First-principles data

1. LiInPI [R3m], fixed LiInPBr cell: r²SCAN computed bandgap energy 0.73 eV
2. Sm2CoGa8 [P4/mmm]: PBE mean atomic volume 18.8 Å³/atom
3. ordered Si$_{0.5}$Ge$_{0.5}$ [Ama2], +1.5% shear, axes [001] and [010]: GW (G0W0 from PBE) computed lowest direct bandgap 0.830 eV
4. InGa$_3$As$_2$Sb$_2$ [Cmm2], (001) plane strained biaxially by -1%: PBE+D3 mean atomic volume 27.7 Å³/atom
5. yttrium orthoniobate (YNbO$_4$) [P2$_1$], at 1.5 GPa: PBEsol a-axis lattice constant 5.142 Å, lattice constant b 5.171 Å, cell parameter along the c axis 5.305 Å, crystallographic density D$_x$ 5.842 g/cm^3, mean nearest-neighbour (NN) spacing 2.017 Å, shortest bond length from O to its first coordination sphere 1.931 Å; vs lab value: YNbO4 (C2/c) at ambient pressure: density 5.52 g/cm³
6. ordered W$_{0.75}$Mo$_{0.25}$Se$_2$ [Imm2]: LDA hole effective mass (harmonic mean over directions) 0.837 m₀
7. PrLa$_3$Fe$_5$Sb$_8$ [Amm2]: PBE a-axis lattice constant 6.205 Å, lattice constant b 6.232 Å, cell parameter along the c axis 21.21 Å
8. In$_2$BiSe$_4$ [P4/nnc]: r²SCAN mean atomic volume 31.3 Å³/atom